First-principles data

Formula  Space group  Case  Functional  Remark  Isotropic hyperfine coupling constant a_iso for ¹¹⁵In [MHz]  ¹¹⁵In dipolar hyperfine coupling T (A∥ = A_iso + 2T) [MHz]
IGZO  P2/m  N at an interstitial site (Nᵢ), Ga and Zn ordered in rows, charge +2, spin 1/2, about Cs symmetry, nucleus: In with 6 O at 2.09 to 2.43 Å and 1 N at 2.20 Å, 2.2 Å from the atom with the most spin  HSE  the isotropic part lacks core polarization  -58.5  -3.53
bixbyite indium oxide  Ia3̄  vacancy-H pair (V_{In}–Hᵢ), charge -1, spin 1/2, on the In site with 6 O at a mean 2.19 Å, about C1 symmetry, nucleus: In with 6 O at 2.09 to 2.21 Å, 2.18 Å from the atom with the most spin  DD-PBE0 on HSE06 geometries  this charge is never the stable one; the isotropic part lacks core polarization  -102  -2.99